{"compound": "InSr2SbO6", "space_group": "C2/m", "method": "MACE-MPA-0 (machine-learned potential)", "remark": "without LO-TO splitting", "top zone-centre optical mode [1/cm]": 703}
{"compound": "Sn2Cu5Ni", "space_group": "Amm2", "method": "MACE-MPA-0 (machine-learned potential)", "remark": "without LO-TO splitting", "top zone-centre optical mode [1/cm]": 200}
{"compound": "Ag2LaGeSi", "space_group": "I4mm", "system": "+2.4% biaxial strain in the (001) plane, other dimensions held", "method": "HISS", "remark": "without LO-TO splitting", "top zone-centre optical mode [1/cm]": 351}
{"compound": "scandium tantalate", "space_group": "I-4m2", "system": "-1.5% uniaxial strain along [001]", "method": "r²SCAN", "remark": "without LO-TO splitting", "top zone-centre optical mode [1/cm]": 692}